Calculated properties

[r2SCAN+SOC] (100)-oriented TiMo6 surface in Fmmm, no. 69, 4.7 Å film: density of states N(E) averaged over approximately EF ± 0.2 eV = 0.911 states/eV per atom
[PET-OMAD-S+D3(BJ) (machine-learned potential)] 2H-tungsten disulphide in P63/mmc, no. 194, freestanding sheet, 1 layer: cleavage energy = 0.91 J/m2
[TM] Au8In3 in C2/m, no. 12: density of states N(E) averaged over approximately EF ± 0.4 eV = 0.302 states/eV per atom
[PET-OMat-S (machine-learned potential)] Ti4TaAl5 in P2/m: arithmetic mean of the Voigt and Reuss shear moduli = 65.04 GPa, Young's modulus E in the Hill approximation = 165.1 GPa, Poisson's ratio νH in the Hill approximation = 0.269, polycrystalline longitudinal sound velocity = 6.315 km/s, shear sound speed (polycrystalline) = 3.551 km/s, Debye temperature derived from elastic moduli = 463.6 K